First-principles data

Q: What does LAK on r2SCAN geometries give for an In atom (with a share of the trapped electrons; neighbours O at 2.15, 2.20, 2.20, 2.21 and 2.56 Å; nearest metal In at 2.80 Å; 4.25 Å from the defect) at interstitial H (charge -1; as a hydroxyl; nearest metals Ga at 2.3 Å, Ga at 2.8 Å, In at 3.3 Å, In at 3.3 Å and In at 3.6 Å) in InGaZnO<sub>4</sub> (amorphous, quench rate = 270 K/ps) (remark: such values missed their lab check, which had only other elements; a learned potential made the glass; metals trap two of the electrons, and in HSE06 such forms are almost never as stable as charge +1; the sign means little, as η is near 1)?
A: The C_Q(¹¹⁵In) is 105 MHz and the quadrupole asymmetry parameter η is 0.96.

Q: What does DFT-r2SCAN give for an In atom (bonded to 5 O; 3.20 Å from the defect) at an O vacancy holding two H (charge +2; as one H on metal and a hydroxyl; the missing O was bonded to 1 In, 1 Ga and 2 Zn; nearest metals Zn at 1.8 Å, Zn at 2.0 Å, Ga at 2.2 Å, In at 2.9 Å and Zn at 3.3 Å) in In-Ga-Zn oxide (amorphous, 2:1:2 metal atomic ratio) (remark: such values missed their lab check, which had only other elements; a learned potential made the glass)?
A: The C_Q(¹¹⁵In) is 174 MHz and the quadrupole asymmetry parameter η is 0.62.

Task: estimate the HSE06 on r2SCAN geometries result for an In atom (bonded to 4 O; 3.52 Å from the defect) at an O vacancy (charge 0; the missing O was bonded to 1 In, 1 Ga and 1 Zn; nearest metals Ga at 1.4 Å, In at 1.8 Å, Zn at 2.5 Å, In at 3.5 Å and In at 3.5 Å) in In-Ga-Zn oxide (amorphous, 1:1:4 metal atomic ratio) (remark: such values missed their lab check, which had only other elements; a learned potential made the glass).
Answer: C_Q(¹¹⁵In) 298 MHz

Task: estimate the DFT-r2SCAN result for an In atom (bonded to 5 O; to 6 O without the defect; 2.26 Å from the defect) at an O vacancy (charge +2; the missing O was bonded to 3 In; nearest metals In at 2.3 Å, In at 2.4 Å, In at 2.5 Å, In at 2.8 Å and Ga at 3.7 Å) in amorphous In-Ga oxide (In:Ga = 3:1) (remark: such values missed their lab check, which had only other elements; a learned potential made the glass).
Answer: C_Q(¹¹⁵In) 251 MHz and quadrupole asymmetry parameter η 0.35

Task: estimate the LAK on r2SCAN geometries result for an In atom (bonded to 6 O at 2.12 to 2.34 Å) in amorphous In-Ga-Zn oxide (In:Ga:Zn = 3:1:2) (defect-free, quenched sample 4) (remark: such values missed their lab check, which had only other elements; a learned potential made the glass).
Answer: C_Q(¹¹⁵In) -161 MHz

Q: What does DFT-r2SCAN give for an In atom (bonded to 5 O; 3.12 Å from the defect) at interstitial H (charge +1; as a hydroxyl; nearest metals In at 2.5 Å, In at 2.8 Å, In at 2.9 Å, In at 3.1 Å and In at 3.1 Å) in In-Ga-Zn oxide (amorphous, 3:1:1 metal atomic ratio) (remark: such values missed their lab check, which had only other elements; a learned potential made the glass)?
A: The C_Q(¹¹⁵In) is 189 MHz and the quadrupole asymmetry parameter η is 0.84.

Q: What does DFT-r2SCAN give for an In atom (with a share of the trapped electrons; neighbours O at 2.13, 2.28, 2.32 and 2.37 Å; nearest metal Ga at 2.81 Å; 1.89 Å from the defect) at an O vacancy (charge 0; the missing O was bonded to 2 In and 1 Ga; nearest metals Ga at 1.6 Å, In at 1.9 Å, In at 2.6 Å, Zn at 2.7 Å and Zn at 2.9 Å) in In-Ga-Zn oxide (amorphous, 2:1:1 metal atomic ratio) (remark: such values missed their lab check, which had only other elements; a learned potential made the glass; the sign means little, as η is near 1)?
A: The C_Q(¹¹⁵In) is -350 MHz and the quadrupole asymmetry parameter η is 0.99.

Task: estimate the LAK on r2SCAN geometries result for an In atom (bonded to 6 O; 2.61 Å from the defect) at interstitial H (charge -1; as a hydroxyl; nearest metals Ga at 2.6 Å, In at 2.6 Å, In at 2.6 Å, In at 2.7 Å and In at 3.2 Å) in amorphous In-Ga-O with In:Ga = 1:1 (remark: such values missed their lab check, which had only other elements; a learned potential made the glass; it may ionize in a larger cell; metals trap two of the electrons, and in HSE06 such forms are almost never as stable as charge +1).
Answer: C_Q(¹¹⁵In) 229 MHz

Q: What does HSE06 on r2SCAN geometries give for an In atom (neighbours O at 2.10, 2.16, 2.18, 2.25 and 2.61 Å; H at 1.91 Å; nearest metal In at 3.11 Å; 1.91 Å from the defect) at an O vacancy holding one H (charge +1; as H on metal; the missing O was bonded to 3 In; nearest metals In at 2.1 Å, In at 2.3 Å, In at 2.5 Å, In at 3.1 Å and In at 3.2 Å) in amorphous In-Zn-O with In:Zn = 5:1 (remark: such values missed their lab check, which had only other elements; a learned potential made the glass)?
A: The C_Q(¹¹⁵In) is -203 MHz and the quadrupole asymmetry parameter η is 0.29.

Q: What does HSE06 on r2SCAN geometries give for an In atom (bonded to 6 O at 2.08 to 2.46 Å) in In-Ga-Zn oxide (amorphous, 10:1:1 metal atomic ratio) (quenched sample no. 3, free of defects) (remark: such values missed their lab check, which had only other elements; a learned potential made the glass)?
A: The C_Q(¹¹⁵In) is -306 MHz.

Q: What does DFT-r2SCAN give for an In atom (bonded to 6 O; 3.26 Å from the defect) at interstitial H (charge -1; as a hydroxyl; nearest metals Zn at 2.2 Å, In at 2.4 Å, In at 2.6 Å, Ga at 2.7 Å and Zn at 3.2 Å) in In-Ga-Zn oxide (amorphous, 4:1:1 metal atomic ratio) (remark: such values missed their lab check, which had only other elements; a learned potential made the glass; the structure isn't a minimum in HSE06; metals trap two of the electrons, and in HSE06 such forms are almost never as stable as charge +1; includes a lasting rearrangement of the glass)?
A: The C_Q(¹¹⁵In) is 98 MHz and the quadrupole asymmetry parameter η is 0.20.

Q: What does DFT-r2SCAN give for an In atom (bonded to 5 O; to 6 O without the defect; 2.55 Å from the defect) at an O vacancy (charge +2; the missing O was bonded to 4 In; nearest metals In at 2.0 Å, In at 2.4 Å, In at 2.5 Å, In at 2.7 Å and In at 3.2 Å) in non-crystalline In<sub>2</sub>O<sub>3</sub> (remark: such values missed their lab check, which had only other elements; a learned potential made the glass; includes a lasting rearrangement of the glass)?
A: The C_Q(¹¹⁵In) is 322 MHz and the quadrupole asymmetry parameter η is 0.30.